Computed values

[transition-state theory on optB88-vdW//r2SCAN+rVV10 (no better than guessing on published processes)] uncovered Ru(0001) compared with a SiOCH surrogate, methylated amorphous SiO₂ carrying 2.8 Si-bound CH₃ and 1.4 OH per nm², initial uptake of (2,4-dimethylpentadienyl)(ethylcyclopentadienyl)ruthenium after the inhibitor (dimethylamino)trimethylsilane (100 Pa; a layer with a one-molecule gap in each cell wherever it stays, which leaves SiOCH with none), precursor pressure of 10 Pa (remark: r2SCAN+rVV10 missed its lab check on sticking probabilities; first steps on ideal surfaces, not a film's selectivity; one patch of a glass that a learned potential made; the slab may have a lower form; this approach missed its lab check on selectivity; uptake on Ru(0001) may be too high; uptake on SiOCH may be too low): log10 of the uptake rate on Ru(0001) over that on SiOCH (250 °C) = 7.7, log10 of the uptake rate on Ru(0001) over that on SiOCH (350 °C) = 6.8